1. Hf2ZrS3Se3 [P3m1]: rev-vdW-DF2 lattice constant a 3.684 Å, lattice constant c 17.99 Å
2. Ti2AgCu [P4mm]: PBE (remark: doubtful: it includes the strain energy of another functional's geometry) formation energy -0.07 eV/atom
3. TiMo3Ge8 [Pm]: PBEsol volume 15.7 Å³/atom
4. 1T-TiSe2, point defect Nb_Ti, -3.6% (0001) epitaxial strain, dopant fraction 1/9: optB88-vdW density of states within about 0.4 eV of the Fermi level 0.381 states/eV per atom
5. EuMnCoAs2 [I-4m2]: PBEsol (remark: doubtful) density of states within about 0.4 eV of the Fermi level 1.168 states/eV per atom, spin polarisation near the Fermi level 43.93 %
6. SnPbGe2Se2S2 [P1]: HSEsol calculated band gap 0.00 eV
7. Si2CGe [R3m], (11-20) surface, 3.5 Å film: PBE ionization potential 5.00 eV
8. TaNbO5 [Pm], point defect V_O^0 (site 5 of 5), 28-site supercell, all Δμ = 0 relative to the elemental phases: PBEsol formation energy 5.98 eV
9. Ga3AsBi2 [Cm], point defect V_Ga^0 (next to 2 As and 2 Bi), 30-atom supercell: PBEsol mean outward shift of the defect site's first shell of neighbours -0.312 Å, largest shift of a host atom 0.476 Å
10. SrCl2 [Pnnm], (010) surface, 13.3 Å film: PBE (remark: doubtful: it includes the strain energy of another functional's geometry) surface energy 0.24 J/m2
11. SiC [Imm2], In substituting for Si (site 2 of 3), 1 in 15: PBE lattice constant a 3.134 Å, lattice constant b 15.34 Å, lattice constant c 4.693 Å, mean distance from the doped site to its 3 nearest neighbours 2.238 Å, change in volume per atom 2.386 %
12. NaGaSi2O6 [C2/c]: HSE06 calculated band gap 6.04 eV
13. ordered In0.75Ga0.25Te [Pm], two-dimensional (2D) nanosheet, 3 layers thick: PBE+D3(BJ) electron effective mass 0.13 m_e
14. Sr2ZrTiO6 [I4/m], (100) slab, 5.6 Å thick: PBEsol electron affinity 1.78 eV
15. LaScTaNbO8 [C2]: LDA shear modulus (Hill average) 58.89 GPa, Young's modulus (Hill average) 158.1 GPa, highest zone-centre vibration of the computed cell 802.7 cm⁻¹, energy of mixing from LaScNb2O8 and LaScTa2O8 in the C2 structure -0.137 meV/atom, Poisson's ratio (Hill average) 0.342, longitudinal speed of sound in a polycrystal 5.992 km/s
16. ScAl2InN4 [R-3m]: MACE-MPA-0 (machine-learned potential) energy of mixing from Sc3InN4 and Al3InN4 in the R-3m structure 33.67 meV/atom
17. CuAlSe2 [Amm2], point defect In_Al, 1 in every 9 substituted: rev-vdW-DF2 density of states within about 0.4 eV of the Fermi level 0.206 states/eV per atom
18. FeCoP2S6 [C2], two-dimensional (2D) nanosheet, 2 layers thick: rev-vdW-DF2 work function 5.26 eV
19. RuPd2NiGe2 [P-4m2]: PET-OMat-S (machine-learned potential) volume 14.7 Å³/atom
20. rutile-type MgF2, (100) slab, 11.7 Å thick: PBEsol+D3 ionization potential 9.24 eV
21. AgCuAl [Imm2], (100) slab, 9.1 Å thick: PBEsol work function 4.38 eV
22. rock-salt InP, (001) slab, 13.7 Å thick: PBEsol density of states within about 0.2 eV of the Fermi level 0.527 states/eV per atom
23. BiSbSeTe2 [Cm]: PBE+D3 calculated smallest direct gap 0.177 eV
24. AuSn2 [Pbca], (100) slab, 7.1 Å thick: LDA work function 4.20 eV
25. Sn2GeSeTe2 [P3m1], (11-20) surface, 6.4 Å film: TPSS calculated smallest direct gap 0.866 eV
26. ordered Ga0.5Al0.5N [P3m1]: PBE0@PBE calculated widest gap near the Fermi level 4.640 eV, calculated gap between filled and empty levels 4.640 eV
27. SnPb3TeSSe2, two-dimensional (2D) nanosheet: LDA (remark: doubtful) electron affinity 3.60 eV
28. ordered Sc0.75In0.25N [Cmmm], point defect N_i^0, 32-atom supercell: PBEsol largest shift of a host atom 0.364 Å
29. Pb4TeSSe2 [I4/mmm], (100) slab, 9.2 Å thick: PBEsol mean distance to the nearest neighbour 2.946 Å, distance between the film's outermost nuclei 6.411 Å, shortest distance between two atoms 2.814 Å
30. YPtBi [F-43m], (110) surface, 11.9 Å film: PBE ionization potential 3.62 eV
31. MnFeNi2 [I-4m2], (100) slab, 7.0 Å thick: LDA (remark: not the ground state; doubtful) work function 4.90 eV
32. HfTa4C5 [C2/m], (100) slab, 18.2 Å thick: PBEsol work function 4.45 eV